Computed values

* bilayer of α-In2Se3-type In2Te3 (fourfold side down) midway between AbBcA BcCaB and AbBcA CaAbC stacking, atomic planes listed from the bottom, A/B/C for anions and a/b/c for cations: optB86b-vdW (remark: not checked against measurements; rough, as the gap is nearly or fully closed; a layer's own planes slip at some shifts, so it may keep its form only by symmetry; a layer's own planes begin to slip between the stable stackings; sensitive to the choice of valence shells) E_rel (reference: AbBcA BcCaB stacking) 40.68 meV per unit cell